{"compound": "a shorted capacitor of tetragonal (P4mm) KNbO3 (001) between VN(001) electrodes", "system": "17 cation planes thick, ending in KO, rock-salt VN strained to fit the film, started as one domain, polarity named as it started, planes counted from the interface that the polarization points away from", "method": "r²SCAN+rVV10", "remark": "not checked against measurements; the film split into two opposed domains, so its polarization and field are only means", "out-of-plane polar cation-anion offset in cation plane 13 [Å]": -0.10, "out-of-plane polar cation-anion offset in cation plane 14 [Å]": -0.18, "out-of-plane polar cation-anion offset in cation plane 15 [Å]": -0.16, "out-of-plane polar cation-anion offset in cation plane 16 [Å]": -0.25, "out-of-plane polar cation-anion offset in cation plane 17 [Å]": -0.50}